{"compound": "bare Ge(100), with buckled dimers (p(2×2))", "system": "surface Ge atom (bonded to 3 Ge, and to N of the adsorbate; 0.3 Å below the adsorbate-free surface's top heavy atom) beside the adsorbed product of the step SiH3(NiPr2) → SiH3* + NiPr2*, coverage 0.78 per nm²", "method": "r²SCAN+rVV10", "remark": "the product may have lower forms", "shortest bond length Ge-Ge [Å]": 2.48, "longest bond length Ge-Ge [Å]": 2.51, "bond length Ge-N (to the adsorbate) [Å]": 1.85}